Simulation summary

We ran r2SCAN+rVV10 with HSE06 band edges on P42/nmc ZrO2(101) on I41/amd NbBO4(100) and found that its VBO (ZrO2 − NbBO4) is -0.429 eV and its CBO (ZrO2 − NbBO4) is 0.960 eV. We ran r2SCAN+rVV10 with HSE06 band edges on cubic Mg2Ge(110) deposited on orthorhombic Ag2SiO3(010), lattice match 2 and found that its VBO (Mg2Ge − Ag2SiO3) is 1.46 eV and its CBO (Mg2Ge − Ag2SiO3) is -0.141 eV. We ran r2SCAN+rVV10 with HSE06 band edges on Imm2 SrSi6N8(100) on P42/mnm TiO2(100) and found that its VBO (SrSi6N8 − TiO2) is 1.24 eV and its CBO (SrSi6N8 − TiO2) is 2.30 eV. When NiAl(110) on top of rock salt-type ZrC(001) is calculated with r2SCAN+rVV10, the work of separation (WoS) is 2.29 J m-2, the work of adhesion Wad (at most 2γ_metal) is 2.29 J m-2, the Young contact angle θY is 81.6 deg and the equilibrium interfacial distance d0 is 2.26 Å. We ran r2SCAN+rVV10 on monoclinic As2Te3(201) with a C49 ZrSi2(010) overlayer (remark: this method failed a lab check: work of separation) and found that its work of interfacial separation is 2.36 J m-2. We ran a dielectric-dependent hybrid with spin–orbit coupling on Ca0.5Pb0.5TiO3/NaTaO3, coherently strained to (001)-oriented SrTiO3 (remark: this method failed a lab check: barrier for electrons) and found that its CBO (NaTaO3 − Ca0.5Pb0.5TiO3) is 0.452 eV. We ran r2SCAN+rVV10 on BN on GeSe and found that its E_bind is 16.8 meV Å⁻², its interlayer distance d is 3.44 Å and its dipole-induced potential step at the interface is -0.224 eV. We ran r2SCAN+rVV10 on hexagonal PbI2(0001) [4H polytype] with a cubic SrTiO3(100) overlayer and found that its work of interfacial separation is 0.269 J m-2, its minimum distance across the interface d_min is 3.48 Å and its interfacial dipole shift is -0.236 eV. When Fm-3m Cu(100) on Cmcm CaSO4(010) is calculated with r2SCAN+rVV10 (remark: this method failed a lab check: work of separation), the work of interfacial separation is 0.404 J m-2. When SnSe2/GaSe bilayer is calculated with r2SCAN+rVV10 with HSE06 band edges (remark: this method failed a lab check: barrier for holes), the VBO (GaSe − SnSe2) is 0.141 eV. When trigonal SrMg2As2(10-11) with a CaCu5-type ThIr5(10-10) overlayer is calculated with r2SCAN+rVV10, the minimum distance across the interface d_min is 2.48 Å and the interfacial dipole shift is 0.983 eV. We ran r2SCAN+rVV10 with HSE06 band edges on Th3P4-type Th3Sb4(110) deposited on cubic BP(110) and found that its VBO (Th3Sb4 − BP) is 0.351 eV and its CBO (Th3Sb4 − BP) is -1.46 eV. When C-type Dy2O3(110) with a face-centered cubic Rh(110) overlayer is calculated with r2SCAN+rVV10 (remark: this method failed a lab check: work of separation), the work of interfacial separation is 2.24 J m-2. We ran r2SCAN+rVV10 on InSe(0001) (P-6m2) with a monoclinic Y2SiO5(10-1) overlayer and found that its work of interfacial separation is 0.270 J m-2, its minimum distance across the interface d_min is 2.97 Å and its interfacial dipole shift is 0.193 eV. We ran r2SCAN+rVV10 on P63/mmc TaS2(0001) on I41/a NbO2(100) and found that its minimum distance across the interface d_min is 2.87 Å and its interfacial dipole shift is 2.46 eV. When cubic MgSe(100) with a NaCl-type KH(100) overlayer is calculated with r2SCAN+rVV10, the work of interfacial separation is 0.507 J m-2, the minimum distance across the interface d_min is 2.62 Å and the interfacial dipole shift is -3.13 eV.